DFT results

With SOGGA11-X, we obtain for Si substituting for Te in beryllium telluride in No. 216 (1 out of 27) (remark: doubtful) a total magnetization of the cell of 2 Bohr magnetons.
Calculations on Ga7AlN5As3 in Cm with DFT-PBEsol (remark: doubtful: it relaxed to a cell whose proportions differ from the given one's by over 8%) yield a DOS near EF (about ±0.4 eV) of 0.120 states/eV per atom.
Calculations on a (11-20)-oriented surface of C2 In1 Sc4 Sn1 in No. 187 (8.3 Å thick) with DFT-HSE06 (remark: doubtful: it includes the strain energy of another functional's geometry) yield a surface energy γ of 1.6 J m⁻².
Calculations on Cu4 Pd1 Pt4 in No. 139 with EAM (force field) (remark: without LO-TO splitting) yield a highest Γ-point phonon frequency of 231 cm^-1.
With r²SCAN+rVV10, we obtain for Sb substituting for P in Au2 Ba1 P4 in No. 70 (1 out of 16) a calculated largest energy gap near the Fermi level of 0.450 eV and a calculated E_LUMO − E_HOMO of 0.450 eV.
With DFT-HSE06, we obtain for the (110) surface of Pt5Ag in P4/mmm (7.8 Å film) a calculated bandgap of 0.0 eV.
Calculations on a (110)-oriented surface of zirconium titanate in No. 109 (9.4 Å thick) with r²SCAN+rVV10 yield a conduction band minimum below the vacuum level of 4.3 eV.
Calculations on Mn substituting for Co in L12-ordered CoPt3 (1 out of 8) with DFT-r2SCAN yield a substitution energy E_sub of -1.4 eV.
Calculations on Ir substituting for Rh (site 2 of 2) in Ag1 La8 Rh5 in No. 82 (1 out of 10) with DFT-HSE06 (remark: doubtful: it includes the strain energy of another functional's geometry) yield a substitution energy E_sub of 0.1 eV.
With r²SCAN+SOC, we obtain for Ca substituting for Sn in L12 Pt3Sn (1 out of 8) a DOS near EF (about ±0.4 eV) of 0.407 states/eV per atom.
Calculations on B4 La2 Rh5 in No. 69 with PBEsol+DMFT yield a maximum PM-phase persistent d-shell moment of 0.070 Bohr magnetons, a largest instantaneous d-electron local moment of 1.257 Bohr magnetons and a quasiparticle mass enhancement factor m*/mb of 1.050.
Calculations on a (11-20)-oriented surface of Co2 Ge2 Ni1 Pd1 in No. 156 (4.0 Å thick) with DFT-PBEsol yield a mean nearest-neighbour distance of 2.389 Å, a film thickness t from the outermost nuclear positions of 2.350 Å and a separation of the closest pair of atoms of 2.298 Å.
Calculations on Au1 Pt2 Sn4 in No. 166 with PET-OMat-S (machine-learned potential) yield a B0 of 91 GPa.
With PBEsol+DMFT, we obtain for Co1 In1 La2 in No. 63 a maximum PM-phase persistent d-shell moment of 0.095 Bohr magnetons, a largest instantaneous d-electron local moment of 1.402 Bohr magnetons and a quasiparticle mass enhancement factor m*/mb of 1.079.
With DFT-r2SCAN, we obtain for a neutral Zn vacancy (site 1 of 5) in Cd1 S5 Se1 Zn5 in No. 8 (relative to the pure elements, supercell of 36 atoms) a formation energy E_f of 4.2 eV.
Calculations on an atomically thin sheet of Hf1 S2 Se2 Ti1 in No. 10 (layer number N = 1) with r²SCAN+D3(BJ) yield a mean nearest-neighbour distance of 2.505 Å, a geometric thickness (center to center of the outermost atoms) of 3.203 Å, a unit-cell parameter a of 3.587 Å and a b-axis lattice constant of 6.205 Å.
Calculations on Ag3 F1 Se3 Te1 in No. 160 with DFT (LDA) yield an average electron effective mass of 0.34 m_0.
With WC, we obtain for Ag substituting for Ge (site 2 of 2) in HfGe3O8 in P2/m (1 in 12) a calculated E_LUMO − E_HOMO of 0.313 eV.
With DFT-PBEsol, we obtain for a (101)-oriented surface of δ′-dititanium nitride in No. 141 (3.7 Å thick) a surface energy γ of 2.6 J m⁻².
Calculations on an atomically thin sheet of Sb2 Se1 Te2 in No. 11 (3-layer slab) with DFT (LDA) yield a conduction band minimum below the vacuum level of 4.8 eV.
With DFT (LDA), we obtain for a (111)-oriented surface of Ni1 Rh3 in No. 221 (10.7 Å thick) a magnetization M of 0.4 Bohr magnetons per atom.
Calculations on a (100)-oriented surface of Ga5 P2 Sb3 in No. 44 (6.2 Å thick) with PBEsol+D3(BJ) yield a conduction band minimum below the vacuum level of 4.7 eV.
Calculations on Cd2 Mg2 S2 Se1 Te1 in No. 6 with DFT-HSE06 yield a calculated bandgap of 2.1 eV.
Calculations on Ta substituting for Ti in Ca4 N4 Ti1 in No. 2 (1 out of 4) with MACE-MPA-0+D3(BJ) (machine-learned potential) yield a substitution energy E_sub of -0.2 eV.